Computed values

YAcPdSe2S [Cmcm] by HSE06 hybrid DFT → computed min. direct gap 1.42 eV